Calculated properties

PBE0 run on rhombohedral CdZn3STe3 (space group R3m) (remark: doubtful: it includes the strain energy of another functional's geometry) finished: Cd4STe3–Zn4STe3 mixing energy (P-43m endmembers as reference) = 10.21 meV/atom